Simulation summary

CuFeSi2 (Pmn21, no. 31), at a pressure of 6 GPa | DFT (PBEsol) | density of states within about 0.2 eV of the Fermi energy 0.573 states/eV per atom